Calculated properties

r2SCAN+U predicts that PbMg24Zn4Ni3O32 (space group I4/mmm) has a formation energy from the elements of -2.6 eV atom⁻¹.
DFT-r2SCAN gives Sc2SCl2 (space group R-3m) an elongation ratio of the Wulff shape of 1 and a percentage area of the main crystallographic form in the equilibrium habit of 92 %.
DFT-r2SCAN gives Ba4IrO6 (space group R-3c) a bulk modulus B of 88 GPa.
DFT-r2SCAN predicts that a (104) slab of Ni6O7 (space group P-1) has a DFT-r2SCAN adsorption energy of atomic hydrogen of -1.09 eV, a DFT-r2SCAN adsorption energy of atomic sulfur of 0.85 eV and an E_ads(H) − E_ads(S) (r2SCAN) of -1.94 eV.